Calculated properties

crystal	symmetry	system	experimental value	theory	remark	result
AlCuF₆	P3̄, No. 147	(0001)-plane biaxial strain: -1.6%	-	PBEsol	doubtful	cell length a 4.816 Å; c lattice constant 13.00 Å; mass per unit volume 3.903 g/cm³; mean nearest-neighbour distance 1.847 Å; shortest Cu–neighbor distance in the first coordination shell 1.890 Å; longest Cu–X distance (X = first-shell neighbor) 1.907 Å
MoTi₂Zr₂C₄	Cm, No. 8	(001)-plane biaxial strain: -1.5%	-	r²SCAN	-	cell length a 9.776 Å; unit-cell edge length b 4.516 Å; c lattice constant 6.977 Å; mass per unit volume 6.350 g/cm³; mean nearest-neighbour distance 2.116 Å; shortest C–neighbor distance in the first coordination shell 2.045 Å
Cu₃Pt₄	R3, No. 146	-	-	r²SCAN	-	cell length a 7.137 Å; c lattice constant 6.604 Å; mass per unit volume 16.60 g/cm³; mean nearest-neighbour distance 2.667 Å
WV2C	Cmcm	+1% uniaxial strain along [100]	-	r²SCAN	-	cell length a 3.055 Å; unit-cell edge length b 8.648 Å; c lattice constant 6.872 Å; mass per unit volume 10.89 g/cm³; mean nearest-neighbour distance 2.217 Å; shortest V–neighbor distance in the first coordination shell 2.160 Å
Co₂TiZr	Fm3̄m, No. 225	(111)-plane biaxial strain: -2.4%	-	r²SCAN	-	cell length a 6.161 Å; mass per unit volume 7.308 g/cm³; mean nearest-neighbour distance 2.634 Å; shortest Zr–neighbor distance in the first coordination shell 2.650 Å; longest Zr–X distance (X = first-shell neighbor) 2.721 Å; strain perpendicular to the (111) plane 2.325 %
HgPb₂O₂Cl₂	C2/m, No. 12	(010)-plane biaxial strain: +2.4%	-	r2SCAN+rVV10	-	cell length a 12.08 Å; unit-cell edge length b 3.827 Å; mass per unit volume 7.683 g/cm³; mean nearest-neighbour distance 2.428 Å; strain perpendicular to the (010) plane -2.167 %
D024 Pt₃Ti	-	(0001)-plane biaxial strain: +2%	unstrained Pt3Ti (D0_24, Ni3Ti type, P63/mmc): a = 5.52, c = 9.029 Å	r²SCAN	-	cell length a 5.667 Å; c lattice constant 8.909 Å; mass per unit volume 16.97 g/cm³; mean nearest-neighbour distance 2.763 Å; shortest Pt–neighbor distance in the first coordination shell 2.762 Å; longest Pt–X distance (X = first-shell neighbor) 2.839 Å
PtIr₃Nb₄	P2/m, No. 10	-	-	r²SCAN	-	cell length a 4.853 Å; unit-cell edge length b 2.846 Å; c lattice constant 9.399 Å; mass per unit volume 14.90 g/cm³; mean nearest-neighbour distance 2.792 Å; conventional unit-cell parameter β 101.1 degrees